When Al substituting for Ti at the Σ3 (112)[1-10] symmetric tilt grain boundary in rock-salt TiN (Ti-site substitution at the site of greatest compression, GB area per solute 0.88 nm²) is calculated with r²SCAN (remark: not checked against measurements), the segregation energy from a substitutional site in bulk TiN (negative if bound) is -0.04 eV.